Calculated properties

Sr2Al6O11 [Pnnm] / DFT-r2SCAN / ion-clamped dielectric constant 2.89 / min. optical phonon freq. (Γ point) 51 cm^-1 / highest zone-centre vibrational frequency including the LO shift 966 cm^-1
orthorhombic TiNi$_2$B$_4$ [Immm, No. 71] / DFT-r2SCAN / net magnetization 0.00 μB/atom